Simulation summary

[DFT-r2SCAN] interstitial B at the metastable form of the coincidence interface of Al-terminated θ-CuAl2(001) with Ta-terminated WC-type TaN(0001), most favourable interstitial site, a single solute atom per 1.08 nm², 3:15 in-plane cell ratio, misoriented by 15°, TaN strained 0.1%/-3.7% (remark: not checked against measurements; an idealized interface, with no sites tried inside the TaN; the clean interface may be only metastable): segregation energy, E_seg, with the solute at an interstitial site in bulk CuAl2 as reference (negative for attraction) = -0.59 eV
[DFT-r2SCAN] interstitial C at the (211) twin boundary in θ-CuAl2, Γ = 1/0.74 atoms/nm² (remark: not checked against measurements): E_seg at the most stable site, relative to a bulk CuAl2 interstitial site (negative = bound) = -0.20 eV